Computed values

alpha-NbPd3, cadmium-on-palladium substitution (site 1 of 2), site fraction 1/27
functional: r²SCAN
substitution energy: 0.78 eV

HfGe4SiN8 (R3m, #160), oxygen-on-nitrogen substitution (next to 1 Si), site fraction 1/32
functional: HSE
remark: doubtful: it includes the strain energy of another functional's geometry
substitution energy: -1.73 eV

Ga2SeTe2 (Cc, #9), phosphorus-on-selenium substitution, site fraction 1/6
functional: r²SCAN
substitution energy: 1.75 eV

Ba2VS4 (P21/m, #11), niobium-on-vanadium substitution, site fraction 1/4
functional: SevenNet-0 (machine-learned potential)
substitution energy: -0.16 eV